1. clean W(110) surface, reaction C8H10N* + H2O → PhNMe2 + OH* at a full inhibitor layer of N,N-dimethylaniline (bound by PhNMe2 → C8H10N* + ½ H2; 2.0 per nm²), slab cell with a surface area of 1.48 nm²: rev-vdW-DF2//r2SCAN+rVV10 (remark: r2SCAN+rVV10 missed its lab check on layers' densities and losses; a higher saddle may lie on the way; a lower path may exist) activation barrier (from the adsorbed state) 1.36 eV, transition-state energy (relative to the separated reactants) 1.13 eV
2. clean Ru(0001) surface, tricarbonyl(trimethylenemethane)ruthenium adsorbed on a full inhibitor layer of 1-hexene (bound by BuCHCH2 → C6H11* + ½ H2; 4.4 per nm²), less one molecule per cell,, slab cell with a surface area of 1.57 nm²: rev-vdW-DF2//r2SCAN+rVV10 (remark: not checked against measurements; it binds more strongly between the inhibitors) molecular adsorption energy (negative if bound) -0.63 eV
3. clean Cu(111) surface, reaction HfCp(NMe2)3 → C11H22HfN3* + H* (by C-H scission; HfCp(NMe2)3 = (cyclopentadienyl)tris(dimethylamido)hafnium) at a full inhibitor layer of isopropanol (bound by iPrOH → C3H7O* + ½ H2; 3.4 per nm²), slab cell with a surface area of 1.48 nm²: r2SCAN+rVV10 (remark: the inhibitors move aside, over an unknown barrier) reacting C-H distance at the transition state 2.01 Å, reacting H-Cu distance at the transition state 3.12 Å, reacting C-Cu distance at the transition state 4.04 Å
4. amorphous HfO2 with 6.7 OH/nm², reaction HfCl4 → HfCl3* + Cl* at a full inhibitor layer of 1,2,4-triazole (bound by triazole + OH* → C2H2N3* + H2O; 4.2 per nm²), less one molecule per cell,, slab cell with a surface area of 1.19 nm²: r2SCAN+rVV10 (remark: not checked against measurements; an unconfirmed saddle; one patch of a glass that a learned potential made) transition-state energy (relative to the separated reactants) -0.36 eV, activation barrier (from the adsorbed state) 1.04 eV, shift of the transition-state energy by the inhibitor (inhibited less uninhibited surface, each at its best site) 1.91 eV
5. bare TiN(100), reaction Ru(tmm)(CO)3 → Ru(tmm)(CO)2* + CO* (Ru(tmm)(CO)3 = tricarbonyl(trimethylenemethane)ruthenium) at a full inhibitor layer of 1,2-ethanedithiol (bound by ethanedithiol → C2H5S2* + ½ H2; 3.4 per nm²), less one molecule per cell,, 1.78 nm² cell, gas at 10 Pa: transition-state theory on rev-vdW-DF2//r2SCAN+rVV10 (remark: not checked against measurements; from a constrained structure, not a true saddle; its electronic state is in doubt; other bonds change too; the product can fall back, so it assumes a further step that takes 1 s; the reference layer relaxed to a lower form; the top may be a constrained point on the way into the layer; with estimated vibrations) log10 of the net rate per site in s⁻¹, ignoring competing reactions (150 °C) -19.6, log10 of the net rate per site in s⁻¹, ignoring competing reactions (250 °C) -18.5, log10 of the net rate per site in s⁻¹, ignoring competing reactions (350 °C) -17.6
6. methylated amorphous SiO2 with 2.8 × 10¹⁴ Si-CH3/cm² and 1.4 × 10¹⁴ OH/cm² (SiOCH model), H2 adsorbed on a full inhibitor layer of butyltrihydroxysilane (bound by Si(nBu)(OH)3 → SiC4H11O3* + H*; 2.8 per nm²), slab cell with a surface area of 1.45 nm²: HSE06-D3(BJ)//r2SCAN+rVV10 (remark: r2SCAN+rVV10 missed its lab check on layers' densities and losses; one patch of a glass that a learned potential made; the slab may have a lower form) molecular adsorption energy (negative if bound) -0.11 eV